1. tetragonal Cr$_5$Ge$_3$ (space group I4/mcm, No. 140): vdW-DF2 spin moment of Cr 2.16 μB
2. Ba2YbTaO6 (space group Fm-3m): PBE0 magnetic moment 0.1 μB per atom
3. orthorhombic LiEuPSe$_4$ (space group Ama2, No. 40): PBE0 volume 27 Å³ per atom
4. RbBa2P5O15 (space group Pc), on the r2SCAN structure: G0W0 from r2SCAN, plus r2SCAN's shift by spin-orbit coupling calculated least direct gap 8.81 eV
5. Cd2SiO4 (space group Fddd): r²SCAN cohesive energy 4.65 eV per atom
6. tetragonal La$_2$O$_2$Te (space group I4/mmm, No. 139): BLYP formation energy -3.1 eV per atom
7. cryolite (Na$_3$AlF$_6$): SCAN formation energy -3.4 eV per atom; vs experiment: formation enthalpy = -792.76 kcal/mol (cryolite, powder, 298.15 K, HCl solution calorimetry)
8. cubic GdPdBi (space group F$\bar{4}$3m, No. 216): vdW-DF3-opt2 formation energy -0.9 eV per atom
9. orthorhombic VOCl (space group Pmmn, No. 59): GGA-PBEsol formation energy -1.9 eV per atom; vs experiment: formation enthalpy = -138.4 kcal/mol, or -2.001 eV/atom (298 K)
10. cubic perovskite KTaO$_3$: optB88-vdW (remark: the highest polar mode's) TO phonon at Γ 526 cm⁻¹
11. ilmenite-type NaBiO$_3$: r²SCAN formation energy -1.3 eV per atom
12. D022 TaAl$_3$: GGA-PBEsol lattice constant a 3.829 Å, lattice constant c 8.502 Å; vs experiment: a = 3.85 Å (TiAl3 type (DO22))